DFT results

With HSE06 hybrid DFT, we obtain for KHgInF6 in P-31c a calculated minimum direct band gap of 4.96 eV, a calculated Eg^SOC of 4.81 eV and a calculated minimum direct band gap with spin-orbit coupling of 4.81 eV.

With HSE06 hybrid DFT, we obtain for C4H5O2N3 in P2_1 a calculated minimum direct band gap of 4.74 eV and a calculated Eg^SOC of 4.74 eV.

With HSE06 hybrid DFT, we obtain for Na2BaMnF6 in R3 a calculated minimum direct band gap of 5.23 eV.

With HSE06 hybrid DFT, we obtain for Pb3MnBr8 in C222 a calculated minimum direct band gap of 2.90 eV and a calculated Eg^SOC of 2.07 eV.

Calculations on SrLaAgTe2S in Cmcm with r²SCAN+rVV10 yield a calculated minimum direct band gap of 1.64 eV and a calculated Eg^SOC of 1.11 eV.

Calculations on YMgInSe3 in Cmcm with HSE06 hybrid DFT yield a calculated minimum direct band gap of 2.30 eV and a calculated Eg^SOC of 2.21 eV.

Calculations on K2Hg2IrO6 in C2/m with HSE06 hybrid DFT yield a calculated minimum direct band gap of 2.11 eV.

With r2SCAN meta-GGA, we obtain for CaPtF5 in C2/c a calculated minimum direct band gap of 1.50 eV and a calculated Eg^SOC of 1.25 eV.

Calculations on Dy4Bi2S9 in Pnma with HSE06 hybrid DFT (remark: 4f levels left out) yield a calculated minimum direct band gap of 1.73 eV, a calculated Eg^SOC of 1.67 eV and a calculated minimum direct band gap with spin-orbit coupling of 1.70 eV.

Calculations on CsY5S8 in C2/m with HSE06 hybrid DFT yield a calculated minimum direct band gap of 3.20 eV and a calculated Eg^SOC of 3.07 eV.

Calculations on Tl3V2F7 in I4/mmm with HSE06 hybrid DFT yield a calculated minimum direct band gap of 1.98 eV and a calculated Eg^SOC of 1.78 eV.

Calculations on C5H6Cl2HgI2N2 in P-1 with HSE06 hybrid DFT yield a calculated minimum direct band gap of 4.20 eV, a calculated Eg^SOC of 3.96 eV and a calculated minimum direct band gap with spin-orbit coupling of 3.96 eV.

With GW (G0W0 from r²SCAN), we obtain for Sr3Sc2O6 in I4/mmm a calculated minimum direct band gap of 4.67 eV, a spectral weight of the quasiparticle peak at the VBM of 0.76, a quasiparticle residue at the bottom of the conduction band of 0.83, a calculated Eg^SOC of 4.67 eV and a calculated minimum direct band gap with spin-orbit coupling of 4.67 eV.

Calculations on SrCeS2F in P4/nmm with HSE06 hybrid DFT yield a calculated minimum direct band gap of 1.12 eV.

With HSE06 hybrid DFT, we obtain for Rb3LiCd2H8 in P-3m1 a calculated minimum direct band gap of 5.10 eV and a calculated Eg^SOC of 4.70 eV.

Calculations on Sr3EuRhO6 in R-3c with HSE06 hybrid DFT yield a calculated minimum direct band gap of 2.37 eV.